InCrO3 (space group #148)
functional: r2SCAN+U
mean electron effective mass: 0.37 m_e

C15H13N3 (space group P-1)
functional: r2SCAN+rVV10
mean electron effective mass: 8.10 m_e